First-principles data

- amorphous oxide with a metal composition of In:Ga:Zn = 1:2:1, O atom (neighbours Ga at 1.96 Å (which has 5 O), In at 2.07 Å (5 O), In at 2.12 Å (6 O); 3.97 Å from the defect) at an O vacancy (charge 0; the missing O was bonded to 2 Ga and 1 Zn; nearest metals Zn at 1.6 Å, Ga at 1.6 Å, Ga at 1.6 Å, Ga at 3.1 Å and Ga at 3.3 Å), broadening = 1 eV, energy calibrated to expt. ZnO peak: LAK with a full core hole on r2SCAN geometries (remark: not checked against measurements; a learned potential made the glass) O K-edge absorption intensity at the top of peak 1 of 4 (as a cross section) 0.93 Mb, O K-edge XAS intensity at the top of peak 2 of 4 (as a cross section) 0.69 Mb, O K-edge absorption cross section at the 3rd of 4 peaks 0.68 Mb, σ_peak (O K-edge, peak 4 of 4) 0.36 Mb
- rock-salt phase of AlN containing 8.33 at.% Mg (cation basis) and 8.33 at.% O (anion basis), cell and ions relaxed to zero stress, single Al₄₄Mg₄N₄₄O₄ SQS cell: HSE06 on r2SCAN+rVV10 geometries (remark: the same calculation in r2SCAN+rVV10 missed its lab check) E − E_wz 247.1 meV per formula unit
- amorphous oxide with a metal composition of In:Ga:Zn = 2:1:3, O atom (neighbours Zn at 1.91 Å (which has 5 O), Zn at 2.01 Å (4 O), Zn at 2.04 Å (5 O), Zn at 2.09 Å (4 O); 2.38 Å from the defect) at interstitial H (charge 0; as H on metal; nearest metals Zn at 1.8 Å, Zn at 1.9 Å, Zn at 2.6 Å, Ga at 2.6 Å and Zn at 3.0 Å): DFT-r2SCAN (remark: a learned potential made the glass; the structure isn't a minimum in HSE06; this form is never the stable one in HSE06) ¹⁷O a_iso -57.9 MHz, ¹⁷O hyperfine principal value (smallest in magnitude) -40.1 MHz, intermediate-magnitude principal component of the oxygen-17 hyperfine interaction -40.2 MHz, principal value of A(¹⁷O) with the largest magnitude -93.4 MHz
- N occupying the oxygen site in amorphous 1:1:2 In-Ga-Zn oxide, at the oxygen site bound to gallium at 1.84 and 1.88 Å and to zinc at 1.97 Å before defect formation: DD-PBE0 (remark: a learned potential made the glass; not checked against measurements, and a related check on crystals missed; a single hole may be bound too weakly; one site in one model; includes a lasting rearrangement of the glass) transition level ε(+1/0) measured down from the CBM 0.83 eV, transition level ε(+1/0) measured from the VBM 2.67 eV
- O-deficient orthorhombic Pca2_1 Hf₀.₅Zr₀.₅O₂ with uncompensated vacancies on 1.56% of the O sites, stress-free, single Hf₁₆Zr₁₆O₆₃ special quasirandom structure, lowest-barrier path found without constraints for polarization reversal in 32 formula units: HSE06 on r2SCAN+rVV10 geometries (remark: not checked against measurements; the saddle is unconfirmed; a path that begins at a vacancy wasn't tried) energy barrier to polarisation reversal, ΔE_b 66.5 meV per formula unit
- hydroxylated (0001) surface of wurtzite ZnO with 5.6 bridging OH groups per nm², band of the antisymmetric Si-C stretch of CH3 bonded to Si (mixed with the rock of CH3 bonded to Si; one mode per cell) at the reacting site after the step O-H* + SiMe3(NMe2) → O-SiMe3* + HNMe2, 1.1 nm² surface cell: rev-vdW-DF2 (remark: such values missed their lab check in r2SCAN+rVV10; the slab has an unscreened polarization field; the product may have lower forms) harmonic normal-mode frequency 653 1/cm
- bare (100) facet of MgO, reaction Mg* + 2 Hacnac(g) → Mg vacancy holding 2 H + Mg(acnac)2(g) (acnac = 4-iminopent-2-en-2-olate) at a top Mg atom (originally bonded to 5 O), 1.41 nm² supercell: ωB97M-V//r2SCAN+rVV10 (remark: r2SCAN+rVV10 missed its lab check on which materials etch) overall reaction energy per removed atom 0.54 eV
- gas-phase reaction SiH3I → SiHI + H2: r2SCAN+rVV10//PBE0-D3(BJ) (remark: the same calculation in ωB97M-V missed its lab check on main-group barriers) ΔH‡_298 (single step) 229.6 kJ/mol
- Cl-atom loss on electron ionization of gaseous AuCl(CO) (products: Au(CO)⁺ + Cl + 2 e⁻): B2GP-PLYP-D3(BJ)//ωB97X-D3(BJ) (remark: not checked against measurements) thermochemical reaction threshold ΔE(0 K) 12.20 eV
- Si (Fd-3m) with B on 1.85% of the Si sites (9.2×10²⁰ cm⁻³), periodic array of neutral dopants, at the undoped r2SCAN lattice, no spin-orbit coupling: LAK on r2SCAN geometries (remark: not checked against measurements) valence-band shift ΔE_v relative to the undoped crystal, aligned at the host cores 0.096 eV, remaining spectral weight at the top of the valence band 99 %, boron character of the valence band edge 2.6 %, conduction-band shift ΔE_c relative to the undoped crystal, aligned at the host cores 0.082 eV, fraction of spectral weight preserved at the conduction band edge 99 %, boron character of the conduction band edge 0.6 %
- L21 Ni₂TaAl: RPBE + Boltzmann transport with electron-phonon scattering (remark: the same calculation in r2SCAN missed its lab check; the lattice has imaginary phonons at 295 K in one or more functionals) electron-phonon resistivity ρ_e-ph at T = 295 K 62.2 μΩ cm, electron mean free path at 295 K, ρλ/ρ_ph 1.98 nm
- Cu (Fm-3m), Cl migration by the interstitial mechanism: PBEsol + harmonic transition-state theory on rescaled r2SCAN geometries and vibrations (remark: not checked against measurements; the small cell strains the interstitial, raising its energy; the small cell strains the saddle, raising its energy; most of the impurity would be trapped at vacancies, so a measured diffusivity would be lower) log₁₀ D (D in m²/s) at 100 °C -10.6, log₁₀ D (D in m²/s) at 400 °C -8.8, log₁₀ D (D in m²/s) at 800 °C -7.9, activation energy for diffusion from the Arrhenius slope at 400 °C 0.30 eV, log₁₀[D₀/(m² s⁻¹)] at 400 °C -6.5
- dimerized Si(100)-(2×1) surface saturated with one Cl atom per dimer atom, reaction Cl* + B2H6 → H* + B2H5Cl, 1.18 nm² periodic slab, gas held at 10 Pa: transition-state theory on optB88-vdW//r2SCAN+rVV10 (remark: r2SCAN+rVV10 missed its lab check on sticking probabilities) Arrhenius activation energy of the reaction from the adsorbed state at 250 °C 1.80 eV, log10[k(250 °C)/s⁻¹] for the adsorbed precursor state reacting -6.1, lg(k_rev/s⁻¹), T = 250 °C -3.9, lg of the reactive collision probability at the surface at 250 °C -18.9
- α-quartz SiO₂ (P3₂21), B-S pair (B_Si–S_O), charge +2, C1 symmetry, atom: the defect's B, with 3 O as neighbours: DFT-r2SCAN Einstein wavenumber ν̃_E in the stiffest direction with the remaining atoms held fixed 1258 1/cm, middle principal Einstein frequency of the atom with the rest of the lattice held fixed 832 1/cm, Einstein wavenumber along the softest principal axis (all other atoms fixed) 566 1/cm
- amorphous oxide with a metal composition of In:Ga:Zn = 1:3:2, O atom (neighbours Ga at 1.86 Å (which has 4 O), Ga at 2.14 Å (5 O), In at 2.25 Å (4 O), In at 2.52 Å (4 O); 2.91 Å from the defect) at an O vacancy (charge +1; the missing O was bonded to 2 In, 1 Ga and 1 Zn; nearest metals In at 2.0 Å, In at 2.0 Å, Ga at 2.2 Å, Zn at 2.5 Å and Zn at 3.6 Å): LAK on r2SCAN geometries (remark: a learned potential made the glass; this form is never the stable one in HSE06) s-projected atomic spin population (PAW sphere) 0.016 electrons, n_p↑ − n_p↓ within the atomic PAW sphere 0.068 electrons
- polar Pca2₁ ZrO₂ containing Mg on 3.12% of cation sites together with compensating O-site vacancies on 1.56% of O sites, coherent with the (001) plane of the polar phase at -3% biaxial strain, in its own most stable orientation, one SQS supercell (Zr₃₁MgO₆₃): HSE06 on r2SCAN+rVV10 geometries (remark: not checked against measurements) HOMO energy relative to the polar Pca2_1 film, anion-aligned -0.10 eV, conduction band edge relative to that of the polar Pca21 film, with levels aligned at the anions -0.09 eV